First-principles data

1. trigonal Mg3ZnO4 (space group P3m1, No. 156), (11-20) surface plane, film 4.8 angstroms in thickness: PBE0@PBE ionization energy 7.12 eV
2. cubic KPb2 (space group Fd-3m, No. 227), V(K)⁰ defect, 24-atom supercell: SCAN density of states within about 0.4 eV of the Fermi level 0.409 states/eV per atom